Q: What does r2SCAN+rVV10 with HSE06 band edges give for substitutional Sc on the As site (Sc_As) in monoclinic As2Se3 [P2_1/c] (occupying the 4e lattice site, which has 3 selenium nearest neighbours at 2.42 Å on average, grown to best favour this defect, with scandium and arsenic chemical potentials of -4.61 eV and 0 eV measured from their elemental values) (remark: not checked against measurements)?
A: The formation energy E_f of the defect with charge +2 for a Fermi level at the top of the valence band is 0.94 eV, the formation energy E_f of the defect with charge +1 for a Fermi level at the top of the valence band is 1.17 eV, the formation energy E_f of the defect with charge 0 for a Fermi level at the top of the valence band is 1.30 eV, the formation energy E_f of the defect with charge -1 for a Fermi level at the top of the valence band is 3.02 eV and the ΔH_f (E_F = E_VBM + E_g/2) is 1.30 eV.

Q: What does r2SCAN+rVV10 with HSE06 band edges + a hydrogenic model with r2SCAN's band mass give for Er on Ge's site in Ge4Se3S [P-1] (an ordered alloy, on the 2i site with 1 S + 2 Se neighbours at a mean 2.53 Å, in the growth that favours it most, with chemical potentials relative to the elements of -5.03 eV for Er and 0 eV for Ge) (remark: the guest's 4f shell is frozen; not checked against measurements)?
A: The formation energy E_f of the defect with charge 0 for a Fermi level at the top of the valence band is 2.09 eV.

Task: estimate the r2SCAN+rVV10 with HSE06 band edges result for substitutional La on the Sb site (La_Sb) in orthorhombic Sb2S3 (Wyckoff position 4c, coordinated by 6 S at an average distance of 2.84 Å, most favourable growth conditions, Δμ_La = -5.53 eV and Δμ_Sb = 0 eV relative to the elemental phases) (remark: a lower state may be missing; not checked against measurements).
Answer: formation energy E_f of the defect with charge +2 for a Fermi level at the top of the valence band -0.60 eV, formation energy E_f of the defect with charge 0 for a Fermi level at the top of the valence band 0.20 eV, formation energy E_f of the defect with charge -2 for a Fermi level at the top of the valence band 3.40 eV and ΔH_f (E_F = E_VBM + E_g/2) 0.20 eV

Task: estimate the r2SCAN with HSE06 band edges result for substitutional Br on the F site (Br_F) in α-CaF2 (dopant-favourable growth limit, (Δμ_Br, Δμ_F) = (-3.53, -6.36) eV with respect to the elements) (remark: the defect may not keep this charge in a larger cell; not checked against measurements).
Answer: formation energy E_f of the defect with charge -2 for a Fermi level at the top of the valence band 21.61 eV

Q: What does r2SCAN with HSE06 band edges give for substitutional P on the Mg site (P_Mg) in MgZnO2 [Pmc2_1] (chemically ordered alloy, growth conditions giving the lowest formation energy, Δμ(P) = -1.41 eV, Δμ(Mg) = -2.66 eV with respect to elemental P and Mg) (remark: the host itself is unstable; the chemical potentials are unsure; not checked against measurements)?
A: The formation energy E_f of the defect with charge +1 for a Fermi level at the top of the valence band is 0.12 eV.

Q: What does r2SCAN with HSE06 band edges give for substitutional Rh on the Zr site (Rh_Zr) in HfZrO4 [P-1] (chemically ordered alloy, growth conditions giving the lowest formation energy, Δμ(Rh) = -0.32 eV, Δμ(Zr) = -8.68 eV with respect to elemental Rh and Zr) (remark: an unsure finite-size correction; not checked against measurements)?
A: The formation energy E_f of the defect with charge -4 for a Fermi level at the top of the valence band is 17.19 eV and the formation energy E_f of the defect with charge -5 for a Fermi level at the top of the valence band is 22.21 eV.

Task: estimate the r2SCAN+rVV10 with HSE06 band edges result for substitutional Co on the Cd site (Co_Cd) in zincblende CdTe [F-43m] (dopant-favourable growth limit, (Δμ_Co, Δμ_Cd) = (0, -0.72) eV with respect to the elements) (remark: not checked against measurements).
Answer: formation energy E_f of the defect with charge 0 for a Fermi level at the top of the valence band 0.51 eV, formation energy E_f of the defect with charge -1 for a Fermi level at the top of the valence band 1.97 eV and ΔH_f (E_F = E_VBM + E_g/2) 0.51 eV

Task: estimate the r2SCAN+rVV10 with HSE06 band edges result for substitutional Re on the Ge site (Re_Ge) in cristobalite-like GeSe2 [I-42d] (Δμ_Re = 0 eV, Δμ_Ge = 0 eV, relative to the elemental phases) (remark: an unsure finite-size correction; not checked against measurements).
Answer: formation energy E_f of the defect with charge -5 for a Fermi level at the top of the valence band 12.70 eV

Task: estimate the r2SCAN with HSE06 band edges + a polaron self-interaction correction result for substitutional Gd on the Sc site (Gd_Sc) in ScAl7N8 [Cm] (chemically ordered alloy, growth conditions giving the lowest formation energy, Δμ(Gd) = -2.62 eV, Δμ(Sc) = -3.33 eV with respect to elemental Gd and Sc) (remark: the host itself is unstable; the chemical potentials are unsure; the guest's 4f shell is frozen; not checked against measurements).
Answer: formation energy E_f of the defect with charge +1 for a Fermi level at the top of the valence band 0.39 eV

Task: estimate the r2SCAN+rVV10 with HSE06 band edges result for Ba on Pb's site in galena (PbS) [Fm-3m] (in the growth that favours it most, with chemical potentials relative to the elements of -3.55 eV for Ba and 0 eV for Pb) (remark: not checked against measurements).
Answer: formation energy E_f of the defect with charge 0 for a Fermi level at the top of the valence band 0.13 eV and ΔH_f (E_F = E_VBM + E_g/2) 0.13 eV

Task: estimate the r2SCAN with HSE06 band edges + a polaron self-interaction correction result for substitutional K on the Al site (K_Al) in Al7BN8 [Cm] (at the 4b lattice site of an ordered alloy, with 4 nitrogen neighbours averaging 1.90 Å from the site, grown to favour this defect most, with potassium at a chemical potential of 0 eV and aluminum at -2.23 eV, taking the pure elements as zero) (remark: a lower state may be missing; the host itself is unstable; the chemical potentials are unsure; not converged with the cell's size; not checked against measurements).
Answer: formation energy E_f of the defect with charge -1 for a Fermi level at the top of the valence band 7.63 eV

Task: estimate the r2SCAN with HSE06 band edges result for substitutional Ag on the Al site (Ag_Al) in Ga3AlP4 [P-43m] (chemically ordered alloy, growth conditions giving the lowest formation energy, Δμ(Ag) = 0 eV, Δμ(Al) = -1.42 eV with respect to elemental Ag and Al) (remark: the defect may not keep this charge in a larger cell; not checked against measurements).
Answer: formation energy E_f of the defect with charge +2 for a Fermi level at the top of the valence band 2.97 eV

Task: estimate the r2SCAN with HSE06 band edges result for the P interstitial (P_i) in bixbyite La2O3 (under the most favourable growth conditions for the dopant, Δμ_P = -0.62 eV relative to the elemental phase) (remark: a lower state may be missing; an unsure finite-size correction; not checked against measurements).
Answer: formation energy E_f of the defect with charge +5 for a Fermi level at the top of the valence band -11.07 eV and formation energy E_f of the defect with charge +4 for a Fermi level at the top of the valence band -7.87 eV

Q: What does r2SCAN with HSE06 band edges give for interstitial Mo in InAlP2 [P-4m2] (in the growth that favours it most, with chemical potentials relative to the elements of -0.66 eV for Mo) (remark: a lower state may be missing; not checked against measurements)?
A: The formation energy E_f of the defect with charge +2 for a Fermi level at the top of the valence band is 2.37 eV, the formation energy E_f of the defect with charge +1 for a Fermi level at the top of the valence band is 3.03 eV, the formation energy E_f of the defect with charge 0 for a Fermi level at the top of the valence band is 4.19 eV, the formation energy E_f of the defect with charge -2 for a Fermi level at the top of the valence band is 9.37 eV and the ΔH_f (E_F = E_VBM + E_g/2) is 4.17 eV.

Task: estimate the r2SCAN with HSE06 band edges result for the Au interstitial (Au_i) in InAl3P4 [P-43m] (atomically ordered alloy, growth limit most favourable to defect formation, gold chemical potential of -0.06 eV measured from the element) (remark: a lower state may be missing; not checked against measurements).
Answer: formation energy E_f of the defect with charge +2 for a Fermi level at the top of the valence band 1.30 eV, formation energy E_f of the defect with charge +1 for a Fermi level at the top of the valence band 1.15 eV, formation energy E_f of the defect with charge 0 for a Fermi level at the top of the valence band 2.92 eV, formation energy E_f of the defect with charge -1 for a Fermi level at the top of the valence band 5.09 eV and ΔH_f (E_F = E_VBM + E_g/2) 2.35 eV

Task: estimate the r2SCAN+rVV10 with HSE06 band edges result for substitutional Na on the Al site (Na_Al) in Al4Sb3As [P-43m] (chemically ordered alloy, growth conditions giving the lowest formation energy, Δμ(Na) = -0.88 eV, Δμ(Al) = -0.48 eV with respect to elemental Na and Al) (remark: not converged with the cell's size; not checked against measurements).
Answer: formation energy E_f of the defect with charge 0 for a Fermi level at the top of the valence band 2.48 eV